Calculated properties

Calculations on Cl2 Fe1 I1 in C2 with DFT (PBE) yield a magnetization M of 0.0 μB per atom.

With DFT (r2SCAN), we obtain for C1 Si1 Ti3 in Pm-3m a magnetization M of 0.0 μB per atom.

With DFT (r2SCAN), we obtain for LaGdO2Cl2 in P4mm a magnetization M of 0.0 μB per atom.

Calculations on NaEuAu2 in Cmcm with DFT (PBE) yield a magnetization M of 1.8 μB per atom.

Calculations on L12 ErPt<sub>3</sub> with DFT (PBE) (remark: 4f moments left out) yield a magnetization M of 0.0 μB per atom.

With DFT (r2SCAN), we obtain for Co6BeP4 in P-6m2 a magnetization M of 0.2 μB per atom.

With DFT (r2SCAN), we obtain for Cu3 Na1 Se4 Ti1 in P-43m a magnetization M of 0.0 μB per atom.

With DFT (r2SCAN), we obtain for P3 Sr4 in I-43d a magnetization M of 0.0 μB per atom.